Calculations on CsLuZnTe₃ (No. 63) with r²SCAN+rVV10 yield a formation energy of -1.3 eV per atom.
Calculations on a (001)-oriented surface of Sc₄ZrN₅ (No. 87) with r2SCAN meta-GGA yield a surface energy of 1.4 J/m².